Calculations on the reaction 1/2 O2(g) → O(surface) on initially bare Cu(110), after adsorbing 1.4 O per nm² (0.72 nm² cell) with r2SCAN+rVV10 (remark: this method missed its lab check) yield a mean reaction energy (from zero up to this coverage) of -1.85 eV. With r2SCAN, we obtain for H interstitial in amorphous In-Ga-Zn-O (In:Ga:Zn = 1:1:2) (162-atom supercell, sample 8) (remark: a learned potential made the glass; the activation energy is too high, to judge by measurements) a long-range migration barrier from the deepest site (charge +1) of 1.07 eV. With HSE06, we obtain for Ti_Hf–V_O in monoclinic HfO₂ (charge 0, spin 1, on the O site with 3 Hf at a mean 2.08 Å, about C1 symmetry, nucleus: O with 4 Hf at 2.12 to 2.32 Å, 4.33 Å from the atom with the most spin) a net p spin on the atom (in its PAW sphere) of 0.013 electrons. Calculations on (2,4-dimethylpentadienyl)(ethylcyclopentadienyl)ruthenium adsorbed on bare W(110) (1.13 nm² cell) with optB88-vdW//r2SCAN+rVV10 (remark: not checked against measurements; crowded by its periodic images; the adsorbed molecule has a nearly broken bond) yield a molecular adsorption energy (negative if bound) of -3.51 eV. With r2SCAN, we obtain for a Zn atom (neighbours O at 2.03, 2.06, 2.11 and 2.12 Å; H at 1.77 Å; nearest metal In at 2.99 Å; 1.77 Å from the defect) at interstitial H (charge -1; as H on metal; nearest metals Zn at 1.8 Å, In at 1.8 Å, In at 2.8 Å, Ga at 2.9 Å and In at 3.0 Å) in amorphous indium gallium zinc oxide with an atomic ratio of In:Ga:Zn = 4:1:1 (remark: not checked against measurements; a learned potential made the glass; usually not the lowest form at this charge; without the cell's charged background, about 0.2 eV higher per unit of positive charge; with the core hole its sign may differ) an initial-state Zn 1s binding-energy shift (relative to its element's mean in the defect-free film) of 0.13 eV and an initial-state Zn 1s binding-energy shift (relative to the same atom without the defect) of 0.07 eV. Calculations on rock salt ZnO with Sr on 4.17% of the cation sites (stress-free, one quasi-random Zn46Sr2O48 cell) with HSE06 on r2SCAN+rVV10 geometries (remark: not checked against measurements) yield a highest filled level relative to the wurtzite phase's (aligned at the anions) of 0.00 eV and a lowest empty level relative to the wurtzite phase's (aligned at the anions) of 0.19 eV. With HSE06-D3(BJ)//r2SCAN+rVV10, we obtain for the reaction O-SiCl3* + H2O + H2O → O-SiCl2(OH)* + HCl + H2O (co-reactant's ligand exchange; following O-H* + SiCl4 → O-SiCl3* + HCl; the grafted Si is bonded to one O of the surface) on OH-terminated α-cristobalite SiO₂(101), 4.9 single SiOH/nm² (slab model with a 1.63 nm² lateral cell) (remark: r2SCAN+rVV10 missed its lab check on barriers; a higher saddle may lie on the way) an activation barrier (from the adsorbed state) of 0.67 eV, a transition-state energy (relative to the separated reactants) of -0.80 eV, a reverse barrier (from an intermediate) of 0.49 eV and an overall barrier (largest rise from any state to a later one, desorption included) of 1.41 eV. Calculations on a Ti atom (bonded to 1 O at 1.98 Å and 5 N at 2.04 to 2.20 Å; 3.1 Å from the defect's centre; in the electrode's outer plane) at C on O's site (0.8 Å outside the electrode's outer plane) in a stack of monoclinic ZrO2(010) between TiN(001) electrodes with 5.5 more O per nm² with r2SCAN (remark: one small model of the interface; includes a wider rearrangement of the stack; atoms move off their sites) yield a Bader charge of Ti (ground state) of 2.05 e. With r2SCAN, we obtain for C_Al–V_O in α-Al₂O₃ (space group #167) (charge +3, atom: O with 1 C at 1.29 Å and 2 Al at 2.00 to 2.01 Å, 1.3 Å from the defect) a Bader charge of O (ground state) of -1.36 e and a change in the Bader charge of O (from the perfect crystal) of 0.31 e. With r2SCAN with HSE06 band edges, we obtain for Mg_Al in YAG (Al₅Y₃O₁₂) (Wyckoff 16a site with 6 O neighbours, mean distance 1.92 Å, under the most favourable growth conditions, Δμ_Mg = -4.85 eV and Δμ_Al = -6.85 eV relative to the elemental phases) (remark: not checked against measurements) a formation energy with Fermi level at valence band top (charge +1) of 1.67 eV, a formation energy with Fermi level at valence band top (charge -1) of 3.04 eV and a formation energy with Fermi level in mid gap of -0.08 eV. Calculations on an O atom (neighbours Ga at 1.84 Å (which has 4 O), Ga at 1.85 Å (4 O), Zn at 1.97 Å (4 O)) in amorphous indium gallium zinc oxide with an atomic ratio of In:Ga:Zn = 1:3:2 (undefected host, quenched structure no. 2) with LAK ΔSCF on r2SCAN geometries (remark: not checked against measurements; a learned potential made the glass) yield a core-level O 1s binding-energy shift (relative to its element's mean in the defect-free film) of 0.60 eV. Calculations on Ru₅Mg₂B₄ (space group #55) (after r2SCAN structural relaxation, unit cell with c < a < b) with r2SCAN + Boltzmann transport with a constant relaxation time (remark: this method missed its lab check on Hall coefficients for a constant mean free path; a component's sign depends on the scattering that is assumed; so anisotropic that a polycrystal's value can lie far from the mean) yield an ordinary weak-field Hall coefficient at 295 K (negative if electron-like) (field along a) of 4.16 ×10⁻¹⁰ m³/C, an ordinary weak-field Hall coefficient at 295 K (negative if electron-like) (field along b) of 5.01 ×10⁻¹⁰ m³/C, an ordinary weak-field Hall coefficient at 295 K (negative if electron-like) (field along c) of 2.33 ×10⁻¹⁰ m³/C and an ordinary weak-field Hall coefficient at 295 K (negative if electron-like) (averaged over directions) of 3.83 ×10⁻¹⁰ m³/C.